When TiVCN (P4/mmm) is calculated with r2SCAN meta-GGA, the largest atomic magnetic moment is 0.76 μB, the Js is 0.00 T, the absolute spin polarisation at the Fermi level is 0.0 % and the energy advantage of parallel spin alignment over the best alternative arrangement is -45 meV per magnetic atom.
We ran r2SCAN+rVV10 on MnRbTe₂ (I-4m2, no. 119) and found that its largest atomic magnetic moment is 4.13 μB, its Js is 0.34 T, its absolute spin polarisation at the Fermi level is 100 % and its energy advantage of parallel spin alignment over the best alternative arrangement is 30 meV per magnetic atom.
We ran r2SCAN+rVV10 on GaZnMn₄Y₃ (C2/m, no. 12) and found that its largest atomic magnetic moment is 3.92 μB, its Js is 0.03 T, its absolute spin polarisation at the Fermi level is 3 % and its energy advantage of parallel spin alignment over the best alternative arrangement is -95.5 meV per magnetic atom.
When Pb₃FeLa₅ (P6₃/mcm, no. 193) is calculated with r2SCAN meta-GGA, the largest atomic magnetic moment is 2.50 μB, the Js is 0.04 T, the absolute spin polarisation at the Fermi level is 76 % and the energy advantage of parallel spin alignment over the best alternative arrangement is 77 meV per magnetic atom.
We ran r2SCAN meta-GGA on Ni₅Hf (P6/mmm, no. 191) and found that its largest atomic magnetic moment is 0.44 μB, its Js is 0.25 T, its absolute spin polarisation at the Fermi level is 52 % and its energy advantage of parallel spin alignment over the best alternative arrangement is 17 meV per magnetic atom.
We ran r2SCAN+rVV10 on VOBr₂ (Imm2, no. 44) and found that its largest atomic magnetic moment is 0.70 μB, its Js is 0.00 T and its energy advantage of parallel spin alignment over the best alternative arrangement is -2 meV per magnetic atom.
When ReK₂Br₆ (I4/m, no. 87) is calculated with r2SCAN+rVV10, the largest atomic magnetic moment is 1.97 μB, the Js is 0.00 T and the energy advantage of parallel spin alignment over the best alternative arrangement is -14 meV per magnetic atom.
We ran r2SCAN meta-GGA on Ni₃O₄ (Fd-3m, no. 227) and found that its largest atomic magnetic moment is 1.70 μB, its Js is 0.00 T, its absolute spin polarisation at the Fermi level is 100 % and its energy advantage of parallel spin alignment over the best alternative arrangement is -278.9 meV per magnetic atom.
We ran r2SCAN+U on V₁₁Rb₆O₂₈ (Pm, no. 6) (remark: the magnetic order is undecided) and found that its largest atomic magnetic moment is 1.45 μB and its Js is 0.09 T.
When Bi₃GdCa₃ (P2₁3, no. 198) is calculated with r2SCAN meta-GGA, the largest atomic magnetic moment is 7.10 μB, the Js is 0.00 T and the energy advantage of parallel spin alignment over the best alternative arrangement is -3 meV per magnetic atom.
When Mn₂Li₂OS₂ (I4/mmm, no. 139) is calculated with r2SCAN meta-GGA, the largest atomic magnetic moment is 3.91 μB, the Js is 0.00 T and the energy advantage of parallel spin alignment over the best alternative arrangement is -180 meV per magnetic atom.
When Mn5RuO8 (C2/m) is calculated with r2SCAN meta-GGA, the largest atomic magnetic moment is 3.88 μB, the Js is 0.00 T and the energy advantage of parallel spin alignment over the best alternative arrangement is -35 meV per magnetic atom.